DFT results

Crystal  Space group  Method  Energy difference E(R3m) − E(this phase) [eV/atom]  Energy difference E(P63mc) − E(this phase) [eV/atom]
3C-silicon carbide  F-43m, no. 216  rev-vdW-DF2  0.000  0.000